Simulation summary

GdPaMn4Si4 (P4/mmm) by r2SCAN → calculated energy gap 0.00 eV
ScP5 (P21/m) by r2SCAN shifted to the HSE06 gap → refractive index at 589 nm for light polarized along c 3.94, refractive index for 589 nm light polarised parallel to the b-axis 4.17, n(589 nm) for E ⊥ bc 4.60
Ac2Mg6Si3 (P-62m, #189) by r2SCAN → calculated energy gap 0.00 eV
AgCa2Sn2 (C2/m, #12) by r2SCAN → reflectance at a wavelength of 450 nm 51 %, reflectance at a wavelength of 550 nm 50 %, reflectance at a wavelength of 633 nm 51 %, reflectance at a wavelength of 650 nm 50 %
C16H11F3O (P-1, #2) by r2SCAN+rVV10 → NN C–H separation 1.08 Å, NN C–O separation 1.23 Å, nearest-neighbour spacing d(C–C) 1.34 Å, NN C–F separation 1.34 Å
rhodonite (MnSiO3) (P-1) by r2SCAN+U → effective hole mass along a direction 19° from the a axis 12 mₑ, hole effective mass m_h* at 24° from [010] 24 mₑ
CoIrNbRh (Pmmm, #47) by r2SCAN → avg. Bader charge (Nb) 1.49 e, avg. Bader charge (Co) 0.11 e, avg. Bader charge (Rh) -0.61 e, avg. Bader charge (Ir) -0.99 e
FrLiCdSe2 (I-4m2) by r2SCAN+rVV10 → number of electrons in occupied 4d states per Cd atom 10, band center ε_4d − E_VBM of occupied Cd states -7.81 eV, number of electrons in occupied 4p states per Se atom 5.2, band center ε_4p − E_VBM of occupied Se states -1.37 eV